Compound	Symmetry	Case	Method	Remark	Result
tetragonal Sr-Ca-Mg compound Sr14CaMg	P4/mmm, tetragonal	neutral interstitial H, pure-element reservoirs, 32-atom supercell	HSE	doubtful: it includes the strain energy of another functional's geometry	formation energy -0.8 eV
tetragonal Ag-Al compound AgAl3	P4/nmm, tetragonal	(110) surface, 8.1 Å thick layer	optB86b-vdW	-	work function 4.6 eV